Within r2SCAN meta-GGA, cubic KTaO3 [No. 221] (cubic perovskite structure, relaxed shear deformation along [1-10] on (110)) (remark: past the first instability in r2SCAN) is found to have a shortest Ta–O bond length at peak stress among bonds present in the unstrained crystal of 1.85 Å, a maximum Ta–O bond length at peak stress (bonds as defined in the unstrained crystal) of 2.38 Å, a shortest K–O bond length at peak stress among bonds present in the unstrained crystal of 2.71 Å and a maximum K–O bond length at peak stress (bonds as defined in the unstrained crystal) of 3.20 Å.